Computed values

- Al1 Ga1 In2 Se4 (space group P1), -1.6% biaxial strain in the (001) plane: DFT-PBEsol first-shell Ga bond distance (max.) 2.443 Å, out-of-plane strain ε⊥ for the (001) orientation 1.427 %
- As1 Ga1 In1 P1 (space group Pmm2), -1.2% uniaxial strain along [001]: DFT (r2SCAN) first-shell Ga bond distance (max.) 2.461 Å, ⟨ε⊥⟩ 0.408 %
- monoclinic gallium oxide, at 5 GPa: DFT (r2SCAN) first-shell Ga bond distance (max.) 2.056 Å, relative volume variation -2.655 %
- Ga2 Se1 Te2 (space group Cc), -1% biaxial strain in the (010) plane: DFT (r2SCAN) first-shell Ga bond distance (max.) 2.686 Å, out-of-plane strain ε⊥ for the (010) orientation 0.521 %